When a Ga vacancy near the interface of pseudomorphic Al0.5Ga0.5N on GaN(0001) (1.0 Å into the Al0.5Ga0.5N from interface 2, the N face, (000-1), of GaN against Al0.5Ga0.5N, at a site bonded to 4 N) is calculated with HSE06 hybrid DFT (remark: one site in one model; this method missed its lab check), the transition level above valence band of Al0.5Ga0.5N (-1/-2) is 2.09 eV, the transition level below conduction band of Al0.5Ga0.5N (-1/-2) is 2.06 eV, the transition level above valence band of GaN (-2/-3) is 2.08 eV, the transition level below conduction band of GaN (-2/-3) is 1.14 eV, the transition level above valence band of Al0.5Ga0.5N (-2/-3) is 2.44 eV and the transition level below conduction band of Al0.5Ga0.5N (-2/-3) is 1.71 eV.